Calculated properties

compound	case	method	remark	Fermi-referenced Mo 3d5/2 XPS binding energy calibrated to a single measured peak [eV]	molybdenum 3d5/2 core-electron binding energy shift (ΔCEBE) from the same level in the substrate [eV]
adsorbate-free Mo(110)	surface Mo atom (bonded to 10 Mo, and to O of the adsorbate; 0.1 Å above the adsorbate-free surface's top heavy atom) beside intact adsorbed SiMe3(OEt), coverage 0.89 per nm²	RPBE ΔSCF on r2SCAN+rVV10 geometries	its lab check passed, but had no case like this	227.83	-0.07